First-principles data

amorphous indium zinc oxide with an atomic In:Zn ratio of 5:1, O atom (bonded to 3 In and 1 Zn; 3.66 Å from the defect) at interstitial H (charge +1; as a hydroxyl; nearest metals In at 2.6 Å, In at 2.7 Å, In at 2.8 Å, In at 2.9 Å and In at 3.0 Å)
functional: r2SCAN
remark: such values missed their lab check; a learned potential made the glass
quadrupole coupling C_Q of ¹⁷O: -2.03 MHz
field-gradient asymmetry η: 0.41

W on Si's site near the interface of Si4O5N2 on Si(001), 1.4 Å into the amorphous Si4O5N2 from interface 2, at a site bonded to 1 N + 3 O, Fermi level at the VBM of Si, against bcc W and Si
functional: r2SCAN
remark: one site in one model; not checked against measurements
formation energy (charge +1): 4.75 eV
formation energy (charge 0): 5.11 eV

bare AlN(10-10) surface, surface Al atom (bonded to 3 N, and to O of the adsorbate; level with the adsorbate-free surface's top heavy atom; Al-N 1.87 to 1.90 Å, Al-adsorbate O 1.88 Å; one of 3 alike) beside intact adsorbed W(CO)6, areal coverage of 1.08 per square nanometer
functional: HSE06 ΔSCF on r2SCAN+rVV10 geometries
remark: its lab check passed, but had no case like this; its calibration, in a metal, may not carry over; at best metastable, as a reacted form is lower; a bond of the surface opens
core-level Al 2p3/2 binding energy (from the vacuum level of the adsorbate-free surface, calibrated to one measured line): 78.77 eV

cubic zirconium nitride ZrN (space group Fm-3m, cubic), Fe_Zr at the (111) CTB with a cation twin plane
functional: RPBE on r2SCAN geometries
remark: not checked against measurements; the reference site may not be converged
segregation energy (on the site nearest the fault plane, negative if bound): 0.380 eV
segregation energy (on the lowest site near the fault, negative if bound): 0.050 eV

vacancy-compensated Tb-doped Pca2₁ ZrO2, Tb on 12.5% of cation sites and vacancies on 3.12% of O sites, zero stress, single Zr28Tb4O62 SQS, single domain, axis 1 ∥ long axis, axis 3 ∥ P (fluorite reference)
functional: r2SCAN
remark: not checked against measurements; a more distorted form of the stress-free polar phase is lower
piezoelectric constant e33: -0.91 C/m²
piezoelectric constant e31: -0.59 C/m²
piezoelectric constant e32: -1.18 C/m²
piezoelectric constant e15: -0.02 C/m²
piezoelectric constant e24: 0.80 C/m²

otherwise H-saturated Si(001)(2×1), reaction GeH3Cl(g) → GeH3* + Cl* (dissociative adsorption) at neighbouring atoms of two dimers in one row (bare Si and bare Si), A = 2.36 nm² per surface cell
functional: RPBE//r2SCAN+rVV10
remark: not checked against measurements
adsorption energy before reaction (negative if bound): 0.07 eV
reaction energy (from the separated reactants to the product): -2.36 eV

SiH3SiHSiH3(ads) on Si-terminated t-WSi2(112) with preadsorbed Si (14.5 nm⁻²), in-plane cell area 1.24 nm²
functional: rev-vdW-DF2
remark: an adsorbed state may be short-lived; the search may have missed a lower arrangement of the layer
net Bader charge on the adsorbate: 0.03 e
work function change on adsorption: -0.19 eV
highest harmonic wavenumber of the adsorbate: 2152 cm-1

amorphous In-Ga-Zn-O (In:Ga:Zn = 1:2:1), O atom (bonded to 2 In and 1 Ga; 3.02 Å from the defect) at interstitial H (charge -1; as H on metal; nearest metals Ga at 1.7 Å, In at 2.1 Å, Zn at 3.5 Å, Ga at 3.6 Å and Ga at 3.8 Å)
functional: LAK on r2SCAN geometries
remark: such values missed their lab check; a learned potential made the glass; usually not the lowest form at this charge; includes a lasting rearrangement of the glass
quadrupole coupling C_Q of ¹⁷O: 4.54 MHz